DFT results

1. isolated Mg atom on substrate-free 1T-PtSe2 single layer with a cross-layer Se vacancy pair on nearest-neighbour top and bottom sites, relaxed adsorbed position, 46 atoms per periodic cell of the sheet: r2SCAN+rVV10 E_HOMO vs. vacuum level on the side with the atom -5.25 eV, LUMO energy relative to the vacuum level on the atom's side -4.61 eV
2. In/1T-HfS2 monolayer with one upper-face S monovacancy (one In atom, no substrate), relaxed adsorption geometry, approach from above, periodic sheet of 47 atoms: r2SCAN+rVV10 (remark: the spin state depends on the k-mesh) E_HOMO vs. vacuum level on the side with the atom -5.00 eV, LUMO energy relative to the vacuum level on the atom's side -4.91 eV
3. one Pd atom on suspended single-layer 1H-MoS2 with a vacancy cluster of one Mo plus three nearest-neighbour S atoms, cut from the top face, relaxed adsorption geometry, approach from above, periodic sheet of 77 atoms: HSE06+rVV10 on r2SCAN+rVV10 geometries E_HOMO vs. vacuum level on the side with the atom -6.18 eV, LUMO energy relative to the vacuum level on the atom's side -5.28 eV
4. Li single atom on pristine 1T-phase SnS2 monolayer, free-standing, relaxed adsorbed position, 48 atoms per periodic cell of the sheet: HSE06+rVV10 on r2SCAN+rVV10 geometries (remark: the spin state depends on the k-mesh) E_HOMO vs. vacuum level on the side with the atom -4.89 eV, LUMO energy relative to the vacuum level on the atom's side -4.61 eV
5. free-standing defect-free H-phase MoS2 monolayer with one Na adatom, at 6% biaxial tensile strain, relaxed adsorbed position, 81 atoms per periodic cell of the sheet: r2SCAN+rVV10 (remark: the spin state depends on the k-mesh) E_HOMO vs. vacuum level on the side with the atom -4.72 eV, LUMO energy relative to the vacuum level on the atom's side -4.58 eV
6. one Ga atom on free-standing pristine monolayer 1T-ZrS2, where it lands, in a periodic sheet of 48 atoms: r2SCAN+rVV10 (remark: the spin state depends on the k-mesh) E_HOMO vs. vacuum level on the side with the atom -5.06 eV, LUMO energy relative to the vacuum level on the atom's side -4.99 eV
7. one W atom on free-standing monolayer 1H-WSe2 with two Se vacancies, one in each face and as close as they can be, where it lands, in a periodic sheet of 79 atoms: HSE06+rVV10 on r2SCAN+rVV10 geometries E_HOMO vs. vacuum level on the side with the atom -4.99 eV, LUMO energy relative to the vacuum level on the atom's side -3.81 eV
8. one Mg atom on an ideal, vacancy-free GaS ML membrane (freestanding), relaxed adsorbed position, 64 atoms per periodic cell of the sheet: HSE06+rVV10 on r2SCAN+rVV10 geometries E_HOMO vs. vacuum level on the side with the atom -4.96 eV, LUMO energy relative to the vacuum level on the atom's side -3.62 eV
9. single Sb atom on freestanding GaSe monolayer with one Se vacancy in the top Se layer, relaxed adsorption geometry, approach from above, periodic sheet of 63 atoms: HSE06+rVV10 on r2SCAN+rVV10 geometries E_HOMO vs. vacuum level on the side with the atom -6.14 eV, LUMO energy relative to the vacuum level on the atom's side -5.16 eV
10. Ca single atom on pristine 1T-phase HfSe2 monolayer, free-standing, relaxed adsorbed position, 48 atoms per periodic cell of the sheet: HSE06+rVV10 on r2SCAN+rVV10 geometries (remark: the spin state depends on the k-mesh) E_HOMO vs. vacuum level on the side with the atom -4.02 eV, LUMO energy relative to the vacuum level on the atom's side -3.78 eV
11. one Cu atom on free-standing pristine monolayer h-BN, at 2% biaxial tension, where it lands, in a periodic sheet of 72 atoms: r2SCAN+rVV10 E_HOMO vs. vacuum level on the side with the atom -4.20 eV, LUMO energy relative to the vacuum level on the atom's side -2.63 eV
12. Mn single atom on suspended monolayer h-BN with a single V_N defect, relaxed adsorption geometry, approach from above, periodic sheet of 71 atoms: r2SCAN+rVV10 E_HOMO vs. vacuum level on the side with the atom -3.65 eV, LUMO energy relative to the vacuum level on the atom's side -2.64 eV
13. single Ru adatom on suspended single-layer 1H-MoS2 containing one S vacancy in its upper face, at 6% biaxial tension, relaxed adsorption geometry, approach from above, periodic sheet of 80 atoms: HSE06+rVV10 on r2SCAN+rVV10 geometries E_HOMO vs. vacuum level on the side with the atom -6.01 eV, LUMO energy relative to the vacuum level on the atom's side -5.17 eV
14. free-standing defect-free H-phase WSe2 monolayer with one Mo adatom, at 6% biaxial tensile strain, relaxed adsorbed position, 81 atoms per periodic cell of the sheet: r2SCAN+rVV10 (remark: the spin state depends on the k-mesh) E_HOMO vs. vacuum level on the side with the atom -4.39 eV, LUMO energy relative to the vacuum level on the atom's side -4.25 eV
15. one In atom on an ideal, vacancy-free GaS ML membrane (freestanding), relaxed adsorbed position, 64 atoms per periodic cell of the sheet: r2SCAN+rVV10 E_HOMO vs. vacuum level on the side with the atom -3.68 eV, LUMO energy relative to the vacuum level on the atom's side -3.35 eV
16. one Nb atom on free-standing monolayer 1H-MoS2 with a 21.8° tilt boundary of pentagons and heptagons, with Mo-Mo bonds, where it lands, in a periodic sheet of 120 atoms: r2SCAN+rVV10 (remark: the cell has a second, opposite boundary) E_HOMO vs. vacuum level on the side with the atom -5.36 eV, LUMO energy relative to the vacuum level on the atom's side -5.07 eV
17. one Sr atom on an ideal, vacancy-free GaS ML membrane (freestanding), relaxed adsorbed position, 64 atoms per periodic cell of the sheet: r2SCAN+rVV10 E_HOMO vs. vacuum level on the side with the atom -3.60 eV, LUMO energy relative to the vacuum level on the atom's side -2.24 eV
18. isolated Sc atom on suspended pristine single-layer h-BN, relaxed adsorbed position, 72 atoms per periodic cell of the sheet: HSE06+rVV10 on r2SCAN+rVV10 geometries E_HOMO vs. vacuum level on the side with the atom -3.42 eV, LUMO energy relative to the vacuum level on the atom's side -1.80 eV
19. free-standing defect-free H-phase WSe2 monolayer with one Li adatom, at 4% biaxial tensile strain, relaxed adsorbed position, 81 atoms per periodic cell of the sheet: HSE06+rVV10 on r2SCAN+rVV10 geometries (remark: the spin state depends on the k-mesh) E_HOMO vs. vacuum level on the side with the atom -4.10 eV, LUMO energy relative to the vacuum level on the atom's side -3.83 eV
20. Bi/1H-WS2 free-standing monolayer with a four-S vacancy cluster made of two adjacent empty columns (one Bi atom), relaxed adsorbed position, 77 atoms per periodic cell of the sheet: r2SCAN+rVV10 E_HOMO vs. vacuum level on the side with the atom -5.55 eV, LUMO energy relative to the vacuum level on the atom's side -5.15 eV
21. one Cu atom on a free-standing 1H-WSe2 sheet with an O impurity on one Se site of the upper surface, relaxed adsorption geometry, approach from above, periodic sheet of 81 atoms: r2SCAN+rVV10 E_HOMO vs. vacuum level on the side with the atom -4.20 eV, LUMO energy relative to the vacuum level on the atom's side -3.76 eV
22. single Ta atom on freestanding monolayer 1H-MoSe2 with one Mo and its six coordinating Se atoms removed, relaxed adsorbed position, 74 atoms per periodic cell of the sheet: r2SCAN+rVV10 E_HOMO vs. vacuum level on the side with the atom -5.36 eV, LUMO energy relative to the vacuum level on the atom's side -5.24 eV
23. one Zr atom on free-standing monolayer h-BN with a single B vacancy whose 3 rim atoms are replaced by O, where it lands, in a periodic sheet of 71 atoms: HSE06+rVV10 on r2SCAN+rVV10 geometries E_HOMO vs. vacuum level on the side with the atom -3.02 eV, LUMO energy relative to the vacuum level on the atom's side -1.98 eV
24. one Ni atom on an ideal, vacancy-free InSe ML membrane (freestanding), relaxed adsorbed position, 64 atoms per periodic cell of the sheet: r2SCAN+rVV10 E_HOMO vs. vacuum level on the side with the atom -5.54 eV, LUMO energy relative to the vacuum level on the atom's side -4.23 eV